First-principles data

Crystal, Theory, Remark, Work of interfacial separation [J m-2]
TaN(10-10) (P-6m2) grown on cubic AlP(110), r2SCAN+rVV10, this method failed a lab check: work of separation, 1.03